Calculated properties

cubic SrPd<sub>4</sub>In (space group F-43m, no. 216), gold replacing palladium (Au<sub>Pd</sub>), 1 in every 16 substituted / HSE06 / substitution energy: -0.08 eV
PtPdNi<sub>2</sub>, film, in (11-20) orientation,, ca. 8 Å thick, outermost palladium exchanged for cobalt / PBEsol / net magnetization: 0.70 Bohr magnetons per atom